Calculated properties

[DFT (r2SCAN)] Zr2Cu7 [C2/m, no. 12]: calculated density = 8.42 g/cc, formation energy ΔEcp relative to the most competing phases = 6 meV per atom, cohesive energy per atom = 4.46 eV atom⁻¹, total DOS at the Fermi energy = 0.64 per eV per atom
[r²SCAN+rVV10] α-As2Se3: calculated density = 4.91 g/cc, formation energy ΔEcp relative to the most competing phases = -34 meV per atom, cohesive energy per atom = 2.97 eV atom⁻¹ [lab value: density 4.85 g/cm³ (monoclinic, single crystal, 293 K); As2Se3 (phase not stated): cohesive energy 2.93 eV per atom (heats of formation)]
[DFT (r2SCAN)] BaGeN2 [Cmce, no. 64]: calculated density = 5.96 g/cc, formation energy ΔEcp relative to the most competing phases = -85 meV per atom, cohesive energy per atom = 4.56 eV atom⁻¹
[DFT (r2SCAN)] BaMgSi [P4/nmm, no. 129]: calculated density = 3.70 g/cc, formation energy ΔEcp relative to the most competing phases = -98 meV per atom, cohesive energy per atom = 3.28 eV atom⁻¹, total DOS at the Fermi energy = 0.08 per eV per atom [lab value: density 3.81 g/cm³ (anti-PbFCl type, directly measured density)]
[DFT (r2SCAN)] AsSe2 [C2, no. 5]: calculated density = 4.46 g/cc, formation energy ΔEcp relative to the most competing phases = 13 meV per atom, cohesive energy per atom = 2.75 eV atom⁻¹
[DFT (r2SCAN)] NiPdSi2 [Pmc21, no. 26]: calculated density = 6.90 g/cc, formation energy ΔEcp relative to the most competing phases = 29 meV per atom, cohesive energy per atom = 5.00 eV atom⁻¹, total DOS at the Fermi energy = 0.25 per eV per atom
[r²SCAN+rVV10] antifluorite Na2Se: calculated density = 2.70 g/cc, formation energy ΔEcp relative to the most competing phases = -229 meV per atom, cohesive energy per atom = 2.91 eV atom⁻¹ [lab value: density 2.625 g/cm³ (C1), cohesive energy 2.72 eV per atom (heats of formation)]
[DFT (r2SCAN)] NdCoSi3 [I4mm, no. 107]: calculated density = 5.88 g/cc, formation energy ΔEcp relative to the most competing phases = -2 meV per atom, total DOS at the Fermi energy = 0.34 per eV per atom
[DFT (r2SCAN)] NiAs-type PtBi: calculated density = 14.58 g/cc, formation energy ΔEcp relative to the most competing phases = -54 meV per atom, cohesive energy per atom = 4.26 eV atom⁻¹, total DOS at the Fermi energy = 0.44 per eV per atom
[r²SCAN+rVV10] Cd2Sn2Sb3P [C2, no. 5]: calculated density = 5.60 g/cc, formation energy ΔEcp relative to the most competing phases = 17 meV per atom, cohesive energy per atom = 2.75 eV atom⁻¹
[DFT (r2SCAN)] FeSn2 [I4/mcm]: calculated density = 8.45 g/cc, formation energy ΔEcp relative to the most competing phases = 124 meV per atom, cohesive energy per atom = 3.60 eV atom⁻¹, total DOS at the Fermi energy = 0.18 per eV per atom
[r²SCAN+rVV10] BaSCl [Immm, no. 71]: calculated density = 3.55 g/cc, formation energy ΔEcp relative to the most competing phases = 37 meV per atom, cohesive energy per atom = 4.51 eV atom⁻¹
[DFT (r2SCAN)] Bi6MoO12 [R-3]: calculated density = 8.75 g/cc, formation energy ΔEcp relative to the most competing phases = 31 meV per atom, cohesive energy per atom = 4.29 eV atom⁻¹
[DFT (r2SCAN)] NaCl [P63/mmc, no. 194]: calculated density = 1.80 g/cc, formation energy ΔEcp relative to the most competing phases = 59 meV per atom, cohesive energy per atom = 3.23 eV atom⁻¹ [lab value: NaCl (Fm-3m): density 2.15 g/cm³ (initial density of shock specimen), cohesive energy 3.3 eV per atom (single crystal, 0 K, Born-Haber cycle)]
[DFT (r2SCAN)] Y4Pd3Pb4 [R3, no. 146]: calculated density = 8.57 g/cc, formation energy ΔEcp relative to the most competing phases = 261 meV per atom, cohesive energy per atom = 4.17 eV atom⁻¹, total DOS at the Fermi energy = 0.44 per eV per atom
[DFT (r2SCAN)] Mo2Fe21C6 [Fm-3m, no. 225]: calculated density = 8.22 g/cc, formation energy ΔEcp relative to the most competing phases = 164 meV per atom, cohesive energy per atom = 5.20 eV atom⁻¹, total DOS at the Fermi energy = 0.56 per eV per atom
[DFT (r2SCAN)] Fe3GaSi2 [P212121]: calculated density = 6.98 g/cc, formation energy ΔEcp relative to the most competing phases = 69 meV per atom, cohesive energy per atom = 4.52 eV atom⁻¹, total DOS at the Fermi energy = 0.47 per eV per atom
[r²SCAN+rVV10] TmPd2Sn [Fm-3m]: calculated density = 11.31 g/cc, formation energy ΔEcp relative to the most competing phases = -36 meV per atom, total DOS at the Fermi energy = 0.41 per eV per atom
[DFT (r2SCAN)] SnMoO2 [C2/m, no. 12]: calculated density = 6.99 g/cc
[revTPSS] O3-NaScO2: calculated density = 3.51 g/cc
[DFT (r2SCAN)] Mn2Rh3Al [Cmmm]: calculated density = 8.98 g/cc, formation energy ΔEcp relative to the most competing phases = -2 meV per atom, cohesive energy per atom = 5.09 eV atom⁻¹, total DOS at the Fermi energy = 0.39 per eV per atom
[DFT (r2SCAN)] SrCaMgSi2O7 [P21, no. 4]: calculated density = 3.34 g/cc, formation energy ΔEcp relative to the most competing phases = 11 meV per atom, cohesive energy per atom = 6.13 eV atom⁻¹
[DFT (r2SCAN)] gittinsite (CaZrSi2O7): calculated density = 3.64 g/cc, formation energy ΔEcp relative to the most competing phases = 9 meV per atom, cohesive energy per atom = 6.69 eV atom⁻¹ [lab value: density 3.63 g/cm³ (gittinsite)]
[DFT (r2SCAN)] Chevrel-phase SrMo6S8: calculated density = 5.25 g/cc, formation energy ΔEcp relative to the most competing phases = -40 meV per atom, cohesive energy per atom = 5.00 eV atom⁻¹, total DOS at the Fermi energy = 0.36 per eV per atom